Task: estimate the r²SCAN result for V2W7 (P-3m1).
Answer: mean V Bader volume 10.0 Å³ and mean W Bader volume 16.8 Å³

Task: estimate the r²SCAN result for Ni$_{9}$ScY$_{2}$ (R$\bar{3}$m).
Answer: mean Y Bader volume 14.2 Å³, mean Sc Bader volume 11.2 Å³ and mean Ni Bader volume 13.9 Å³

Q: What does r²SCAN+rVV10 give for CsAg2Br2Cl (Cmcm)?
A: The mean Cs Bader volume is 38.8 Å³, the mean Ag Bader volume is 22.1 Å³, the mean Br Bader volume is 37.4 Å³ and the mean Cl Bader volume is 27.3 Å³.

Q: What does r²SCAN give for Ag$_{4}$Au$_{4}$Ca (I4/mmm)?
A: The mean Ca Bader volume is 11.8 Å³, the mean Ag Bader volume is 17.1 Å³ and the mean Au Bader volume is 21.3 Å³.

Task: estimate the r²SCAN result for Fe12N5 (P-31m).
Answer: mean Fe Bader volume 10.7 Å³ and mean N Bader volume 9.2 Å³

Task: estimate the r²SCAN+rVV10 result for BiCdCs (P4/nmm).
Answer: mean Cs Bader volume 41.8 Å³, mean Cd Bader volume 25.1 Å³ and mean Bi Bader volume 46.4 Å³

Q: What does r²SCAN give for NiPt$_{6}$Zr (C2/m)?
A: The mean Zr Bader volume is 11.2 Å³, the mean Ni Bader volume is 10.5 Å³ and the mean Pt Bader volume is 16.9 Å³.

Task: estimate the r²SCAN result for Pt$_{4}$SrZn$_{8}$ (I4/mmm).
Answer: mean Sr Bader volume 17.1 Å³, mean Pt Bader volume 21.0 Å³ and mean Zn Bader volume 13.8 Å³

Q: What does r²SCAN+U+rVV10 give for CdCl$_{5}$CsMn (C2/c)?
A: The mean Cs Bader volume is 37.2 Å³, the mean Cd Bader volume is 16.2 Å³, the mean Mn Bader volume is 14.2 Å³ and the mean Cl Bader volume is 33.5 Å³.

Task: estimate the r²SCAN result for Al$_{7}$Ir$_{4}$Mg$_{3}$ (C2/m).
Answer: mean Mg Bader volume 6.0 Å³, mean Ir Bader volume 38.8 Å³ and mean Al Bader volume 8.3 Å³

Q: What does r²SCAN give for In$_{2}$MoO$_{8}$Te (Cmmm)?
A: The mean In Bader volume is 11.4 Å³, the mean Mo Bader volume is 9.9 Å³, the mean Te Bader volume is 11.3 Å³ and the mean O Bader volume is 13.1 Å³.

Task: estimate the r²SCAN+U result for Cl$_{8}$MnNa$_{2}$Np (P2/m).
Answer: mean Na Bader volume 9.4 Å³, mean Mn Bader volume 12.2 Å³, mean Np Bader volume 18.5 Å³ and mean Cl Bader volume 33.6 Å³

Q: What does r²SCAN give for InLiPdSc (F$\bar{4}$3m)?
A: The mean Li Bader volume is 3.5 Å³, the mean Sc Bader volume is 12.4 Å³, the mean Pd Bader volume is 27.4 Å³ and the mean In Bader volume is 26.4 Å³.

Task: estimate the r²SCAN result for In$_{2}$Pt$_{4}$ScY (P$\bar{6}$m2).
Answer: mean Y Bader volume 14.4 Å³, mean Sc Bader volume 11.1 Å³, mean Pt Bader volume 23.7 Å³ and mean In Bader volume 17.6 Å³

Task: estimate the r²SCAN result for CaPdAu (Imma).
Answer: mean Ca Bader volume 14.0 Å³, mean Pd Bader volume 21.6 Å³ and mean Au Bader volume 24.1 Å³

Q: What does r²SCAN+U give for hexagonal FeO$_{3}$Y (P6$_{3}$/mmc)?
A: The mean Y Bader volume is 12.0 Å³, the mean Fe Bader volume is 9.1 Å³ and the mean O Bader volume is 14.0 Å³.

Task: estimate the r²SCAN+U result for Co$_{2}$F$_{2}$O$_{3}$Te (Pnma).
Answer: mean Co Bader volume 9.4 Å³, mean Te Bader volume 17.3 Å³, mean O Bader volume 13.3 Å³ and mean F Bader volume 12.3 Å³

Q: What does r²SCAN give for YAu3Zn3 (R-3)?
A: The mean Y Bader volume is 14.8 Å³, the mean Au Bader volume is 23.1 Å³ and the mean Zn Bader volume is 15.1 Å³.

Q: What does r²SCAN give for Al$_{2}$Cu$_{3}$Ni$_{3}$ (Pmmm)?
A: The mean Ni Bader volume is 13.8 Å³, the mean Cu Bader volume is 12.8 Å³ and the mean Al Bader volume is 5.8 Å³.

Task: estimate the r²SCAN result for Al$_{2}$Nb$_{6}$Ni (P$\bar{6}$2m).
Answer: mean Nb Bader volume 17.5 Å³, mean Ni Bader volume 16.0 Å³ and mean Al Bader volume 15.7 Å³

Task: estimate the r²SCAN result for BaCu2Se2 (P-3m1).
Answer: mean Ba Bader volume 26.1 Å³, mean Cu Bader volume 15.5 Å³ and mean Se Bader volume 28.2 Å³

Task: estimate the r²SCAN result for AgPt$_{2}$S$_{3}$ (P$\bar{3}$m1).
Answer: mean Ag Bader volume 19.1 Å³, mean Pt Bader volume 17.5 Å³ and mean S Bader volume 19.4 Å³

Q: What does r²SCAN give for Ag$_{2}$Mg$_{5}$Sc$_{4}$ (P2/m)?
A: The mean Sc Bader volume is 16.3 Å³, the mean Mg Bader volume is 20.8 Å³ and the mean Ag Bader volume is 34.7 Å³.

Q: What does r²SCAN give for AlBa$_{2}$O$_{12}$Te$_{3}$ (R$\bar{3}$m)?
A: The mean Ba Bader volume is 28.1 Å³, the mean Al Bader volume is 3.2 Å³, the mean Te Bader volume is 9.3 Å³ and the mean O Bader volume is 14.4 Å³.